DFT results

Crystal  Symmetry  Method  Result
AgCd2InS4  I-42m  DFT-r2SCAN  valence band edge slope dE_v/dT at 300 K with fixed lattice parameters 0.08 meV/K; VBM ZPR (fixed lattice) 42 meV; fixed-lattice ΔE_VBM(300 K) 51 meV
ordered In0.5Al0.5Sb  #115  DFT-r2SCAN  temperature derivative of the conduction band minimum energy at 300 K without thermal expansion -0.17 meV/K; CBM ZPR (fixed lattice) -15 meV; electron–phonon renormalisation of the conduction band minimum at 300 K with fixed lattice parameters -55 meV
Cu2ZnSiSeS3  #8  DFT-r2SCAN  temperature derivative of the conduction band minimum energy at 300 K without thermal expansion -0.21 meV/K; CBM ZPR (fixed lattice) -47 meV; electron–phonon renormalisation of the conduction band minimum at 300 K with fixed lattice parameters -87 meV